| Crystal | Space group | Case | Functional | Remark | Result |
|---|---|---|---|---|---|
| CdSnSbBi | R3m | (0001) in-plane biaxial strain of -0.75% | DFT-PBEsol | - | relative change in the (0001) interplanar spacing 0.672 % |
| RhCo4Ni | P3m1 | - | DFT-PBEsol | - | lattice parameter a 2.517 Å; c-axis length 12.12 Å; D_calc 9.924 g cm⁻³; mean NN distance 2.448 Å; shortest bond length from Rh to its first coordination sphere 2.517 Å; maximum first-shell bond length around rhodium 2.593 Å |
| Sr2BiTaO6 | Pmm2 | - | vdW-DF-C09 | - | theoretical bandgap 1.74 eV |
| MnSb2F12 | - | atomically thin sheet, uniaxial ΔL/L0 = +0.75% along the in-plane direction orthogonal to a shortest lattice vector | DFT-PBEsol | - | net magnetic moment μ 0.33 μB/atom |
| OsRuAl4 | C2/m | +2.4% [010]/[100] shear strain | DFT-PBEsol | - | mean NN distance 2.567 Å; shortest bond length from Os to its first coordination sphere 2.576 Å; maximum first-shell bond length around osmium 3.141 Å |
| Ge3ZrO8 | I-42m | - | HSE06@PBE | - | theoretical Eg^dir 3.540 eV |
| Cu2GaAlO4 | P-3m1 | (0001) plane strained biaxially by +3%, remaining dimensions unchanged | DFT (r2SCAN) | without LO-TO splitting | top zone-centre optical mode 753 cm-1 |
| ScGe2SbTe5 | P3m1 | -1% biaxial strain in the (0001) plane | rev-vdW-DF2 | - | strain energy Es 1.561 meV atom⁻¹; mean in-plane stress (negative in compression) -0.865 GPa |